Computed values

HSE gives ordered Ge0.125Si0.875O2 (P3_121, #152) a computed band gap with SOC of 7.30 eV.

r2SCAN+rVV10 predicts that a (110) slab of tetragonal InTe (I4/mcm, #140) has a surface energy of 0.29 J/m^2.

r2SCAN+rVV10 predicts that Ga3PSe3 (R3m, #160) has a bulk modulus B of 56 GPa.

r²SCAN predicts that a (110) slab of YIr2B2C (I4/mmm, #139) has a surface energy of 1.88 J/m^2.

Boltzmann equation in r2SCAN, with Mg's mass set to 65.4 gives wurtzite MgSe (temperature: 300, grain: 20, mass of: Mg, mass: 65.4) a coherence fraction κC/(κP + κC) at 300 K from r2SCAN BTE calculations with one element's mass modified of 0.30 %, a four-phonon contribution to the total scattering rate of heat-carrying phonons at 300 K with one element's mass modified (BTE, r2SCAN) of 15.9 %, a mean free path above which phonons carry half of the heat at 300 K (Boltzmann transport equation, r²SCAN, altered mass for one element) of 76.0 nm, a κL along a at 300 K (BTE, r2SCAN, one element's mass modified) of 16.97 W/m·K, a r2SCAN lattice thermal conductivity κ_lat in the b direction at 300 K from the Boltzmann transport equation with one element's mass altered of 16.97 W/m·K and a phonon thermal conductivity in the c direction at 300 K from the BTE with r2SCAN force constants and one element assigned a different mass of 17.51 W/m·K.

derived from Berry phases for the Born charges (r2SCAN+U) predicts that Pb2V3O9 (Cc, #9) has a maximum principal value of the vanadium Born effective charge tensor of 5.47 e.

r2SCAN+rVV10 gives a (10-1) slab of double perovskite Sr2LuBiO6 a surface energy of 1.45 J/m^2.

r2SCAN+rVV10 gives inverse spinel MgIn2S4 (Imma, #74) a bulk modulus B of 77 GPa.

Boltzmann equation in r2SCAN+U predicts that BaCu(PO4)F (P212121) (remark: without scattering by spins) has a r2SCAN+U anisotropy ratio (max/min) of the lattice thermal conductivity at 300 K of 1.32, a smallest principal value of the r2SCAN+U lattice thermal conductivity tensor at 300 K of 1.51 W/m·K and a r2SCAN+U BTE lattice thermal conductivity κ_lat at 300 K, averaged over x, y and z of 1.80 W/m·K.

Measurements on WC (P-6m2) find a mean surface energy of 2.8 J/m². r²SCAN gives a (20-21) slab of hexagonal WC (P-6m2, #187) a surface energy of 3.92 J/m^2.

r²SCAN gives a (110) slab of Hf3Ni3Sb4 (I-43d, #220) (ISPIN = 1) (remark: may be polar) a surface energy of 1.45 J/m^2.

AMSET without the carriers' screening of phonons (r2SCAN's bands fitted to HSE06's, with spin-orbit coupling) predicts that Ca3PbSe4 (Pm-3m, #221) has a fraction of electron scattering due to polar phonons in the pure crystal at 600 K of 99 %, an AMSET n-type PF_best/PF_worst at 600 K and the optimal doping for the best axis of 1.0, an AMSET power factor at 600 K and optimal electron doping along the most favourable axis of 1.8 μW/(cm K²), an electrical conductivity at an electron concentration of 10¹⁹ cm⁻³ and 600 K (AMSET) of 167 S/cm and an AMSET carrier mobility at an n-type doping level of 10¹⁹ cm⁻³ and T = 600 K of 104 cm² V⁻¹ s⁻¹.